According to r²SCAN, a neutral Mo-on-Ni antisite in MoRu2Ni in P4/mmm (32-atom cell) has a density of states within about 0.4 eV of the Fermi level of 0.767 states/eV per atom.
According to HSE06, a (0 1 0)-oriented surface of Hg2ZnS3 in Cmc21 (3.5 Å film) has a mean distance to the nearest neighbour of 2.333 Å, a distance between the film's outermost nuclei of 1.634 Å and a shortest distance between two atoms of 2.262 Å.
At the HSE06 level, MgAg2SnSe4 in I-42m shows an energy of formation of -0.61 eV/atom.
According to r2SCAN+D3(BJ), a substitutional Sb impurity at the Se site (site 2 of 3) in TaW3S2Se6 in P-6m2 (16.7% Sb) has a density of states within about 0.4 eV of the Fermi level of 0.352 states/eV per atom.
According to HSE06, Si substituting for As in Sc8CAs3S3 in R-3m (1 in 6) (remark: doubtful: it includes the strain energy of another functional's geometry) has a substitution energy of 1.75 eV.
At the mBEEF level, CaTi3Bi4 in Fmmm shows a density of states within about 0.4 eV of the Fermi level of 0.472 states/eV per atom.
At the SG4 level, Sb substituting for Te (6-fold site) in Bi2Te3-type In2Te3 in R-3m (1 in 21) shows a density of states within about 0.4 eV of the Fermi level of 0.410 states/eV per atom.
According to SevenNet-l3i5 (machine-learned potential), a neutral Y monovacancy in YZrMo4 in F-43m (24-atom cell, from the pure elements) has a defect formation energy of 3.44 eV.
According to AM05, a neutral O monovacancy (next to 2 Ga and 2 V) in VGa2O4 in Imma (28-atom cell, from the pure elements) (remark: doubtful: it includes the strain energy of another functional's geometry) has a defect formation energy of 3.52 eV.
At the BEEF-vdW level, a (0 1 0)-oriented surface of CuCdAlS3 in Cm (3.8 Å film) shows an electron affinity of 3.81 eV.
According to MACE-MPA-0+D3(BJ) (machine-learned potential), PbGa2O4 in Fd-3m has an energy of formation of -1.70 eV/atom.
At the PBEsol level, a neutral Li interstitial in HfTi2O6 in P1 (36-atom cell) shows a theoretical widest gap near the Fermi level of 2.469 eV and a theoretical gap between filled and empty levels of 0.060 eV.
At the PBEsol level, MgCdGa7 in Imm2 shows a volume of 18.3 Å³/atom.
At the WC level, MnFeSi2 in Fm-3m shows a density of states within about 0.4 eV of the Fermi level of 0.747 states/eV per atom.
According to BEEF-vdW, a (0 1 0)-oriented surface of Au7Zn2Ga2 in Imm2 (18.5 Å film) (remark: doubtful: it includes the strain energy of another functional's geometry) has a surface energy of 0.49 J/m2.
According to r²SCAN, CoNi4Pd in P4/mmm has a theoretical band gap of 0.00 eV.
According to r²SCAN, a (1 1 0)-oriented surface of LuZn2 in Imma (5.5 Å film) has a surface energy of 1.59 J/m2.
According to PBEsol, a neutral Zr-on-Y antisite in Mg6Y2Zr in P6/mmm (27-atom cell) has a density of states within about 0.4 eV of the Fermi level of 0.869 states/eV per atom.
At the r²SCAN level, neutral Ir on the Nb site (12-fold site) in Nb4Ru5Ir in P-1 (30-atom cell) shows a mean outward shift of the defect site's first shell of neighbours of -0.054 Å and a largest shift of a host atom of 0.495 Å.
At the HSE06 level, a (1 0 0)-oriented surface of NbRh5 in Cmmm (7.7 Å film) shows a theoretical band gap of 0.00 eV.
According to HSE06, a (0 1 0)-oriented surface of BaMgS2 in Pmmn (12.5 Å film) has a mean distance to the nearest neighbour of 2.639 Å, a distance between the film's outermost nuclei of 10.54 Å and a shortest distance between two atoms of 2.445 Å.
At the r²SCAN level, BaZnGa in Pnma shows a lattice constant a of 8.188 Å, a lattice constant b of 4.965 Å and a lattice constant c of 7.561 Å.
According to r2SCAN+D3(BJ), a substitutional Li impurity at the Zn site (site 1 of 5) in MgZn5SSe5 in Cm (1 in 15) has a theoretical widest gap near the Fermi level of 2.196 eV and a theoretical gap between filled and empty levels of 0.000 eV.
At the HSE06 level, the (11-20) surface of AgAl6 in R-3m (4.3 Å film) shows a theoretical band gap of 0.00 eV.